DFT results

According to HSE06, Cl interstitial in amorphous InGaZnO4 (at a site where it rests at charge -1 as a chloride ion, with Cl bonded to Ga at 2.59 Å, Zn at 2.60 Å, In at 2.65 Å, In at 2.86 Å, Fermi level at the conduction band minimum, against ½Cl2) (remark: a learned potential made the glass; not checked against measurements; one site in one model) has a defect formation energy E^f[X^q] for q = -1 of 0.45 eV.
At the optB88-vdW//rev-vdW-DF2 level, SiClCH3* on Ru(0001) (remark: the same calculation in rev-vdW-DF2 missed its lab check) shows a formation energy referenced to gas-phase CH4, SiH4, HCl and H2 of -2.49 eV.
According to optB88-vdW//rev-vdW-DF2, CHOH adsorbed on Mo(110) (remark: the same calculation in rev-vdW-DF2 missed its lab check; some starts fell apart, so it may be short-lived) has an energy of formation from CH4(g), H2O(g) and H2(g) of 0.99 eV.
According to rev-vdW-DF2, IrCl* on Ir(111) (remark: this method missed its lab check) has an E_f [reference phases: Ir(s), HCl(g), H2(g)] of 0.02 eV.